Calculations on In3TeI7 (P3m1) with r2SCAN+rVV10 yield a number of electrons in occupied 5s states per In atom of 1.1, a barycentre of the filled part of the In 5s band referenced to the valence band edge E_v of -5.40 eV, a number of electrons in occupied 5p states per In atom of 1.7, a number of electrons in occupied 5s states per Te atom of 1.7, a barycentre of the filled part of the Te 5s band referenced to the valence band edge E_v of -9.88 eV and a number of electrons in occupied 5p states per Te atom of 4.2.

Calculations on Ti3CoAu (Cmcm) with DFT (r2SCAN) yield a Ti 3d partial density of states at the Fermi level per eV per Ti atom of 0.84, a Co 3d partial density of states at the Fermi level per eV per Co atom of 0.31 and an Au 5d partial density of states at the Fermi level per eV per Au atom of 0.12.

With hybrid DFT (HSE06), we obtain for MnSc2TiO6 (P21/c) a calculated VBM–CBM gap of 3.00 eV.

With DFT (r2SCAN), we obtain for YNi2CuGa4 (R-3m) a dip position in the reflection spectrum of 570 nm and a reflectance at the dip of 42 %.

With r2SCAN+U shifted to the HSE06 gap, we obtain for Li4NiRuO6 (C2) a refractive index at 5° from [001] at a wavelength of 589 nm of 2.33, a refractive index n for 589 nm light polarised nearly normal to the b–c plane of 2.76 and a refractive index n_b at 589 nm of 2.80.

Calculations on Co7B3 (P63mc) with DFT (r2SCAN) yield a logarithmic volume derivative of the magnetic moment of 0.88 and an incompressibility K of 249 GPa.

With DFT (r2SCAN), we obtain for Rh2NbGa (I4/mmm) a shear modulus μ of 77.0 GPa, a Young's modulus E of 208 GPa, a Poisson's ratio ν of 0.35, a ρ of 10.4 g/cm3, an incompressibility K of 231 GPa and an A_U of 1.4.

Calculations on Y8Ag2In (C2/m) with DFT (r2SCAN) yield a logarithmic volume derivative of the magnetic moment of 0.70 and an incompressibility K of 52.3 GPa.